- Ru(0001), with a full layer of H in fcc hollows, reaction Ru(tmm)(CO)3 → Ru(tmm)(CO)2* + CO* (Ru(tmm)(CO)3 = tricarbonyl(trimethylenemethane)ruthenium), 1.01 nm² cell: r2SCAN+rVV10 (remark: not checked against measurements) ΔEr for forming the adsorbed products from the non-interacting reactants -0.35 eV
- non-crystalline SiO2 with 4.1 surface OH groups per square nanometer, reaction [C7H5O2]* + Ru(EtCp)2 → EtCp* + [C7H5O2]Ru(EtCp) (Ru(EtCp)2 = bis(ethylcyclopentadienyl)ruthenium) at a full inhibitor layer of benzoic acid (bound by PhCOOH + OH* → C7H5O2* + H2O; 3.4 per nm²), less one molecule per cell,, supercell area of 1.45 nm²: optB88-vdW//r2SCAN+rVV10 (remark: not checked against measurements; one patch of a glass that a learned potential made; the slab has a lower form) reaction energy to the fully separated products, referenced to the separated reactants 2.78 eV
- clean W(110) surface, reaction [C6H6N]* + ZrCl4 → Cl* + [C6H6N]ZrCl3* at a full inhibitor layer of aniline (bound by aniline → C6H6N* + ½ H2; 2.7 per nm²), supercell area of 1.48 nm²: optB88-vdW//r2SCAN+rVV10 (remark: not checked against measurements) ΔEr for forming the adsorbed products from the non-interacting reactants -1.11 eV
- clean (100) surface of TiN, reaction Rh(acac)3 → Rh(acac)2* + acac* (Rh(acac)3 = tris(acetylacetonato)rhodium), supercell area of 1.78 nm²: rev-vdW-DF2//r2SCAN+rVV10 (remark: not checked against measurements) ΔEr for forming the adsorbed products from the non-interacting reactants -3.19 eV
- clean Rh(111) surface, reaction Ru(EtCp)2 → C14H17Ru* + H* (by C-H scission; Ru(EtCp)2 = bis(ethylcyclopentadienyl)ruthenium) at a full inhibitor layer of butanethiol (bound by BuSH → C4H9S* + ½ H2; 7.0 per nm²), less one molecule per cell,, supercell area of 0.99 nm²: rev-vdW-DF2//r2SCAN+rVV10 (remark: not checked against measurements; its electronic state is in doubt; r2SCAN+rVV10's magnetism here may be an artefact; the reference layer relaxed to a lower form) ΔEr for forming the adsorbed products from the non-interacting reactants 3.00 eV
- non-crystalline Al2O3 with 7.2 surface OH groups per square nanometer, reaction SiMe2(NMe2)2 → SiMe2(NMe2)* + NMe2* (with one of the surface's OH pulled off it and onto the Si in the product's settled form, so that the unit has no bond to the surface; SiMe2(NMe2)2 = bis(dimethylamino)dimethylsilane), supercell area of 1.11 nm²: r2SCAN+rVV10 (remark: not checked against measurements; a product has no bond to the surface, and might desorb; one patch of a glass that a learned potential made; other bonds change too; the slab has a lower form) E(adsorbed products) − E(separated reactants), with the surface annealed -1.44 eV
- bare cubic TaN(100), distorted, reaction C4H12NSi* → CH3* + C3H9NSi* at a full inhibitor layer of bis(dimethylamino)dimethylsilane (bound by SiMe2(NMe2)2 → SiC4H12N* + C2H6N*; 1.3 per nm²), supercell area of 1.54 nm²: RPBE//r2SCAN+rVV10 (remark: r2SCAN+rVV10 missed its lab check on layers' densities and losses; a structure isn't fully relaxed; its electronic state is in doubt; the ideal slab's distortion is peculiar to this cell; the products may lie far above their lowest places) reaction energy excluding product desorption 0.59 eV
- clean Cu(111) surface, reaction Mn(iPr-amd)2 → C16H33MnN4* + H* (by C-H scission; Mn(iPr-amd)2 = bis(N,N'-diisopropylacetamidinato)manganese), supercell area of 1.48 nm²: r2SCAN+rVV10 (remark: not checked against measurements) E(adsorbed products) − E(separated reactants), with the surface annealed -1.88 eV
- model native oxide of Mo: a-MoO3, 4.1 OH nm⁻², reaction RuCp2 → C10H9Ru* + H* (by C-H scission, and then H2O leaves to the gas, taking the surface's OH with it; RuCp2 = bis(cyclopentadienyl)ruthenium), supercell area of 1.46 nm²: rev-vdW-DF2//r2SCAN+rVV10 (remark: not checked against measurements; a structure isn't fully relaxed; one patch of a glass that a learned potential made) reaction energy to the fully separated products, referenced to the separated reactants 0.77 eV
- Cu2O(100) with 5.6 bridging OH/nm² (model of native copper oxide), reaction HfCl4 → HfCl3* + Cl* at a full inhibitor layer of 3-hexyne (bound by hexyne + H* → C6H11*; 2.8 per nm²), supercell area of 1.43 nm²: HSE06-D3(BJ)//r2SCAN+rVV10 (remark: not checked against measurements; in the adsorbed product the ligand only bridges to the surface) ΔEr for forming the adsorbed products from the non-interacting reactants -1.70 eV
- amorphous HfO2 surface with an OH density of 6.7 nm⁻² and chemisorbed O-Ru(EtCp)* formed when Ru(EtCp)(dmpd) reacts at O-H* and releases Hdmpd, reaction Ru(EtCp)* + H2 → RuH* + EtCpH, supercell area of 1.19 nm²: optB88-vdW//r2SCAN+rVV10 (remark: not checked against measurements; one patch of a glass that a learned potential made; the reference surface relaxed to a lower form) reaction energy to the fully separated products, referenced to the separated reactants 2.96 eV, overall energy change from isolated reactants to isolated products (with annealing of the surface) 2.54 eV
- clean Co(0001) surface, reaction MoCl5 → MoCl4* + Cl* at a full inhibitor layer of butanal (bound by butanal → C4H7O* + ½ H2; 6.1 per nm²), less one molecule per cell,, supercell area of 1.47 nm²: rev-vdW-DF2//r2SCAN+rVV10 (remark: not checked against measurements; its electronic state is in doubt; the inhibitors move aside, over an unknown barrier; the reference layer relaxed to a lower form) ΔEr for forming the adsorbed products from the non-interacting reactants -1.10 eV
- amorphous WO3 with 4.1 OH per nm² (a model of tungsten's native oxide), carrying the product of Ru(PhEt)(Et-chd) → Ru(PhEt)* + Et-chd, reaction Ru(PhEt)* + H2 → RuH(PhEt)* + H* (with that H on an atom that held the fragment), supercell area of 1.46 nm²: r2SCAN+rVV10 (remark: not checked against measurements; one patch of a glass that a learned potential made; the precursor's own reaction is doubtful) ΔEr for forming the adsorbed products from the non-interacting reactants -0.25 eV
- clean Mo(110) surface, reaction MoF6 → MoF4* + F* + F* at a full inhibitor layer of butanal (bound by butanal → C4H7O* + ½ H2; 5.9 per nm²), supercell area of 1.54 nm²: r2SCAN+rVV10 (remark: not checked against measurements; the inhibitors move aside, over an unknown barrier) ΔEr for forming the adsorbed products from the non-interacting reactants -2.98 eV
- amorphous Si3N4 film surface with NH2 and NH site densities of 4.3 and 4.3 nm⁻², respectively, reaction [C6H5O]* + Ru(tmm)(CO)3 → [C6H5O]Ru(tmm)(CO)2* + CO (Ru(tmm)(CO)3 = tricarbonyl(trimethylenemethane)ruthenium) at a full inhibitor layer of phenol (bound by phenol → C6H5O* + H*; 1.7 per nm²), less one molecule per cell,, supercell area of 1.16 nm²: ωB97M-V//r2SCAN+rVV10 (remark: not checked against measurements; its edge-sharing tetrahedra may be unusually reactive; one patch of a glass that a learned potential made; the slab has a lower form) ΔEr for forming the adsorbed products from the non-interacting reactants 0.62 eV, reaction energy to the fully separated products, referenced to the separated reactants 0.92 eV
- bare Pnma-NiSi(010) (b < a, c), reaction Ru(EtCp)2 → C14H17Ru* + H* (by C-H scission; Ru(EtCp)2 = bis(ethylcyclopentadienyl)ruthenium), supercell area of 1.13 nm²: rev-vdW-DF2//r2SCAN+rVV10 (remark: not checked against measurements; the slab has a lower form) ΔEr for forming the adsorbed products from the non-interacting reactants -1.51 eV